gallium(III) phosphide, Ga self-interstitial, charge +2, spin 1/2, about Td symmetry, nucleus: Ga with 4 P at 2.33 to 2.47 Å and 1 Ga at 2.87 Å, 2.87 Å from the atom with the most spin, mean of 6 alike / r2SCAN on HSE06 geometries / ∫(ρ↑ − ρ↓) dV over the atom's Voronoi cell: 0.017 electrons
gaseous GeMe3(StBu)⁺, doublet, cation of: (tert-butanethiolato)trimethylgermane / ωB97X-D3(BJ) / zero point energy (ZPE): 6.404 eV
gaseous i-Si4H10, name: isotetrasilane / binary-encounter-Bethe (BEB) theory on Hartree-Fock orbitals with an ωB97M-V threshold (remark: not checked against measurements) / k<sub>iz</sub> (Maxwellian, T<sub>e</sub> = 2 eV): 5.3e-16 m³/s / k<sub>iz</sub> (Maxwellian, T<sub>e</sub> = 3 eV): 4.3e-15 m³/s / k<sub>iz</sub> (Maxwellian, T<sub>e</sub> = 5 eV): 2.8e-14 m³/s / k<sub>iz</sub> (Maxwellian, T<sub>e</sub> = 10 eV): 1.4e-13 m³/s
*SiN(CH<sub>3</sub>)<sub>2</sub> → *N(CH<sub>3</sub>)<sub>2</sub> + *Si over Mo(110) / rev-vdW-DF2 (remark: this method missed its lab check) / forward activation barrier from the adsorbed reactant: 0.52 eV
bare Cu(111) slab, hexanethiol adsorbed, supercell area 0.88 nm², p<sub>gas</sub> = 10 Pa / transition-state theory on rev-vdW-DF2//r2SCAN+rVV10 (remark: this method missed its lab check on desorption; crowded by its periodic images) / lg θ<sub>eq</sub> for molecular adsorption at 250 °C, with no reactions considered: -3.9
diamond cubic Si [Fd-3m], interstitial As / r2SCAN with HSE06 band edges (remark: a lower state may be missing; such peaks were too low in GaN) / peak emission energy E<sub>em</sub> for electron capture at charge +1 (if radiative): 0.44 eV
orthorhombic HfO2(100) on amorphous Al2O3, Al atom (bonded to 6 O at 1.88 to 2.15 Å; 4.5 Å into the amorphous Al2O3 from the interface) in a stack / PBEsol ΔSCF on HSE06 geometries (remark: atoms' shifts narrowly missed their lab check; one small model of the interface; the frozen core made Al's shifts 12% off in test molecules) / Al 2p chemical shift from the average binding energy in the bulk-like region of the amorphous Al<sub>2</sub>O<sub>3</sub>: 0.45 eV / Al 2p XPS shift (initial-state part, referenced to the average peak position inside the amorphous Al<sub>2</sub>O<sub>3</sub> film): 0.52 eV / total minus initial-state Al 2p core-level shift (both relative to the mean line inside the amorphous Al<sub>2</sub>O<sub>3</sub>): -0.07 eV
isolated neutral Mn–W diatomic system, most stable electronic state found, E = 0 for the dissociated atoms / scalar-relativistic CCSD(T) (remark: not checked against measurements) / interatomic potential energy U(r) at r = 0.4 Å: 4576.9 eV / interatomic potential energy U(r) at r = 0.45 Å: 3180.4 eV / interatomic potential energy U(r) at r = 0.5 Å: 2272.8 eV / interatomic potential energy U(r) at r = 0.6 Å: 1226.0 eV / interatomic potential energy U(r) at r = 0.7 Å: 672.5 eV / interatomic potential energy U(r) at r = 0.8 Å: 371.9 eV